First-principles data

Compound  Symmetry  Functional  Calculated energy gap [eV]
CsGaTeS  Cc, No. 9  r²SCAN  2.63
PbGe15O32  C2, No. 5  r2SCANh  3.50
CaAuGa  Pnma, No. 62  r²SCAN  0.00
Sc2SiO5  P2_1/c, No. 14  DD-r2SCANH  7.26
GeSb2Se4  R3m  HSE06  0.31
NbO(AsO4)  Pna2_1, No. 33  r²SCAN  3.34
V2O3(SO4)2  P21/c  HSE06  3.82
Bi4Sb3Br21  R3  HSE06  2.26